We ran the RPA on parting layers (on PBEsol's orbitals, with r2SCAN+rVV10's spacing and relaxation) on Na2Hf(OH)6 (R-3) and found that its RPA exfoliation energy is 19.6 meV/Å².